Computed values

AuInSn2 (space group R3m), (11-20) surface, d_slab = 8.7 Å
functional: LDA
remark: doubtful
near-Fermi-level density of states (DOS, window half-width ≈ 0.2 eV): 0.382 states/eV per atom